compound & symmetry & case & theory & remark & result \\
\hline
half-Heusler NiZnSb & - & - & DFT-PBEsol & - & cell length a 5.854 Å \\
(Sc, W) co-doped rutile TiO$_{2}$ with 2 Sc and 1 W on Ti sites in 8 formula units & - & lowest-energy config. found, stress = 0, s.g. Imm2, ideal-rutile axes a ≤ b & r²SCAN+rVV10 & not checked against measurements & a-axis length 4.648 Å; cell parameter along the b axis 4.648 Å; cell parameter along the c axis 3.025 Å; formula unit volume V$_{fu}$ 32.67 Å3; greatest deviation of any interaxial angle from 90° 1.1 degrees \\
polar orthorhombic (Pca21) ZrO2 with Sc on 6.25% of the cation sites and Nb on 6.25% of the cation sites & - & stress-free, one quasi-random Zr28Sc2Nb2O64 cell & r²SCAN+rVV10 & not checked against measurements & cell length a 5.260 Å; unit-cell edge b 5.044 Å; unit-cell edge c 5.071 Å \\
rutile-phase TiO$_{2}$ & - & (100) film strained 25% of the way to the lattice of WO2, space group Pnnm, the ideal rutile cell's axes & r²SCAN+rVV10 & not checked against measurements & a-axis length 4.569 Å; cell parameter along the b axis 4.660 Å; cell parameter along the c axis 2.906 Å; formula unit volume V$_{fu}$ 30.93 Å3 \\
polar orthorhombic (Pca21) HfO2 with La on 6.25% of the cation sites and Ta on 6.25% of the cation sites & - & (001) film at +2% biaxial strain, one quasi-random Hf28La2Ta2O64 cell & r²SCAN+rVV10 & not checked against measurements & cell length a 5.360 Å; unit-cell edge b 5.159 Å; unit-cell edge c 5.022 Å \\
Hf-doped SrTiO$_{3}$ perovskite (1 Hf replacing Ti per 4 f.u.) & - & (001) thin film with in-plane lattice fixed to that of LaNiO$_{3}$, P4 symmetry, pseudocubic notation with a ≤ b & r²SCAN+rVV10 & not checked against measurements; for one orientation of the dopants & a-axis length 3.806 Å; cell parameter along the b axis 3.806 Å; cell parameter along the c axis 4.094 Å; formula unit volume V$_{fu}$ 59.29 Å3; mean bridging-anion bond angle between neighbouring octahedra 165.9 degrees \\
Gd,Sc-codoped polar orthorhombic (Pca2_1) HfO$_{2}$ with Gd on 3.12% and Sc on 3.12% of the cation sites and compensating vacancies on 1.56% of the O sites & - & relaxed lattice parameters and positions (zero stress), one Hf$_{30}$GdScO$_{63}$ SQS, no configurational averaging & DFT (LDA) & not checked against measurements & cell length a 5.186 Å; unit-cell edge b 4.990 Å; unit-cell edge c 5.021 Å \\
YPd & Cmcm & b > c > a & RPBE & - & cell length a 3.781 Å; unit-cell edge length b 10.664 Å; unit-cell edge length c 4.626 Å \\